Mg6IrBi2 [P-62m] | r2SCAN | formation energy -0.29 eV/atom
cubic Ni3Al7 [Im-3m] | PBEsol | formation energy -0.47 eV/atom
trigonal Mg2Al2Te2Se3 [P-3m1] | rev-vdW-DF2 | formation energy -0.90 eV/atom
TlScMo2O8 [P-3m1] | r2SCAN+rVV10 | formation energy -2.39 eV/atom
monoclinic BaMg2S3 [C2/m] | HSE06 | formation energy -1.76 eV/atom
triclinic Sc4Hf3O12 [P-1] | r2SCAN | formation energy -3.81 eV/atom
orthorhombic HgBeS2 [Pna2_1] | r2SCAN+rVV10 | formation energy -0.70 eV/atom
orthorhombic NaGd2Te3 [Immm] | r2SCAN | formation energy -1.55 eV/atom
trigonal Li3Co2GaO6 [P-3m1] | r2SCAN+U | formation energy -1.88 eV/atom
Cu2ZnIn2S5 [C2221] | r2SCAN | formation energy -0.71 eV/atom
cubic BaAuGa [P2_13] | r2SCAN | formation energy -0.74 eV/atom
rhombohedral KScO2 [R-3m] | r2SCAN | formation energy -3.02 eV/atom
inverse Heusler Fe2CoSi [F-43m] | r2SCAN | formation energy -0.32 eV/atom
trigonal ZnGeTeO6 [P312] | r2SCAN | formation energy -1.43 eV/atom
hexagonal Sr3SbBO3 [P6_3/mmc] | r2SCAN+rVV10 | formation energy -2.62 eV/atom
orthorhombic PbLu2Se4 [Pnma] | r2SCAN | formation energy -1.68 eV/atom
monoclinic Sr3CaAu [Cm] | r2SCAN | formation energy -0.36 eV/atom
orthorhombic La3GaO6 [Cmc2_1] | r2SCANh | formation energy -3.37 eV/atom
rock salt NiO | r2SCAN | formation energy -1.17 eV/atom [experimental value: formation enthalpy -240.6 kJ/mol (298 K, composition NiO1.005)]
trigonal CsScW2O8 [P-3m1] | r2SCAN | formation energy -2.71 eV/atom
tetragonal PrNi2Sn2 [I4/mmm] | r2SCAN+rVV10 | formation energy -0.53 eV/atom
orthorhombic BeGeN2 [Pna2_1] | r2SCAN | formation energy -0.76 eV/atom
YMgCd [P-62m] | r2SCAN | formation energy -0.30 eV/atom
hexagonal Lu3PtAl3Ge2 [P-62m] | r2SCAN | formation energy -0.94 eV/atom